First-principles data

MgLaZn in No. 157
functional: GGA-PBEsol
N(E) within ~0.4 eV of E_F: 0.843 states/eV per atom

TaMo3S4Te4 in No. 6, Bi substituting for Te (Bi_Te) (site 3 of 4), sublattice concentration 1/8
functional: r2SCAN+rVV10
N(E) within ~0.4 eV of E_F: 0.272 states/eV per atom

MgY2AlN in P4/mmm
functional: HSE
N(E) within ~0.4 eV of E_F: 0.128 states/eV per atom

Ti4Co3 in R-3, neutral Ti vacancy (next to 6 Co and 2 Ti), 28-atom cell
functional: GGA-PBEsol
N(E) within ~0.4 eV of E_F: 1.163 states/eV per atom
total magnetic moment per cell: 0.000 Bohr magnetons
max. atomic spin moment m_s: 0.000 Bohr magnetons